DFT results

Hf on an interstitial site at the Shockley partial with a 90° angle between Burgers vector and dislocation line in Si (space group Fd-3m) (Burgers vector 1/6⟨112⟩, line along ⟨110⟩, glide plane (111), core structure: glide set, with the double-period reconstruction, one defect per 15.4 Å of line) was studied in HSE06 on r2SCAN geometries (remark: the same calculation in r2SCAN missed its lab check), where its binding energy to the dislocation (positive if they attract, charge +1) equals 0.98 eV, its binding energy to the dislocation (positive if they attract, charge +2) equals 0.99 eV and its binding energy to the dislocation (positive if they attract, charge 0) equals 1.25 eV.
Scandium on the silicon sublattice at the Si-core 30° Shockley partial dislocation in SiC (space group F-43m) (Burgers vector 1/6⟨112⟩, line along ⟨110⟩, glide plane (111), core structure: glide set, with its core atoms paired along the line, one defect per 12.3 Å of line) was studied in dielectric-dependent r2SCAN hybrid on r2SCAN geometries (remark: the same calculation in r2SCAN missed its lab check in Si), where its binding energy to the dislocation (positive if they attract, Fermi level at mid-gap, charge +1 at the core and -1 in the bulk) equals 1.67 eV.
Within r2SCAN, Si_As at the As core of the Lomer edge dislocation in gallium arsenide (GaAs) (space group F-43m) (Burgers vector 1/2⟨110⟩, line along ⟨110⟩, glide plane (001), core structure: 5/7 ring, one defect per 16.0 Å of line) (remark: this method missed its lab check in Si; the clean dislocation would itself be charged; includes the potential of a charged line, which depends on the cell; the crystal between the cell's cores is strongly sheared) is found to have a binding energy to the dislocation (positive if they attract, charge -1) of 0.79 eV.